First-principles data

hexagonal Sc2BiTe (P-6m2, No. 187); r2SCAN; net magnetic moment μ: 0.00 μ_B/atom
trigonal ScTa3Fe6Co2 (P3m1, No. 156); r2SCAN; net magnetic moment μ: 1.31 μ_B/atom
BiNbO3 (Pmma); r²SCAN+rVV10; net magnetic moment μ: 0.00 μ_B/atom
orthorhombic Cu3Sb2 (Pnma, No. 62); r²SCAN+rVV10; net magnetic moment μ: 0.00 μ_B/atom
trigonal Mn2TcO6 (P-31m, No. 162); HSE06; net magnetic moment μ: 0.00 μ_B/atom
orthorhombic ScFeAl (Imma, No. 74); PBEsol; net magnetic moment μ: 0.42 μ_B/atom
rhombohedral Lu2CuFeO5 (R3m, No. 160); r²SCANh; net magnetic moment μ: 0.00 μ_B/atom
NiIn2GeO6 (P-3c1); r²SCAN+U; net magnetic moment μ: 0.00 μ_B/atom
trigonal NiGeWO6 (P3c1, No. 158); r²SCAN+U (remark: the magnetic order is undecided); net magnetic moment μ: 0.00 μ_B/atom
CoTi2WN5 (Cm); HSE06 (remark: the magnetic order is undecided); net magnetic moment μ: 0.00 μ_B/atom
cubic RuTeS (P2_13, No. 198); r²SCAN+rVV10; net magnetic moment μ: 0.00 μ_B/atom
cubic Ir2FeAl (Fm-3m, No. 225); r2SCAN; net magnetic moment μ: 1.14 μ_B/atom
monoclinic Ba3Zn3Bi4 (Cm, No. 8); r2SCAN; net magnetic moment μ: 0.00 μ_B/atom
SrCaThTe4 (P2/m); r²SCAN+rVV10; net magnetic moment μ: 0.00 μ_B/atom
triclinic MgNb2Si (P-1, No. 2); r2SCAN; net magnetic moment μ: 0.00 μ_B/atom
monoclinic Ru5B2 (C2/c, No. 15); r2SCAN; net magnetic moment μ: 0.00 μ_B/atom
monoclinic Pd2Al3O7 (C2/m, No. 12); r2SCAN (remark: the magnetic order is undecided); net magnetic moment μ: 0.00 μ_B/atom
trigonal Lu12VMo4ReFe18 (P-3m1, No. 164); r2SCAN; net magnetic moment μ: 0.00 μ_B/atom
orthorhombic La2TiN3 (Immm, No. 71); r2SCAN; net magnetic moment μ: 0.00 μ_B/atom
triclinic Be6P3N (P-1, No. 2); r2SCAN; net magnetic moment μ: 0.00 μ_B/atom
orthorhombic SrZnSnSe4 (Pnnm, No. 58); r2SCAN; net magnetic moment μ: 0.00 μ_B/atom
2H-aluminium phosphide; r²SCAN+rVV10; net magnetic moment μ: 0.00 μ_B/atom
orthorhombic SrB4O7 (strontium tetraborate) (P2_12_12, No. 18); HSE06; net magnetic moment μ: 0.00 μ_B/atom
cubic Be4CN4 (P-43m, No. 215); r2SCAN; net magnetic moment μ: 0.00 μ_B/atom